Calculated properties

Sr₂MgO₂Cl₂ [I4/mmm] by r²SCAN+rVV10 -> ΔH_f -2.99 eV/atom
Ag₂BaSnTe₄ [I4̄2m] by r²SCAN+rVV10 -> volumetric mass density 6.11 g cm⁻³, energy above the convex hull of competing phases 44 meV/atom, energy of cohesion 3.37 eV/atom, density of states at the Fermi level 0.03 per eV per atom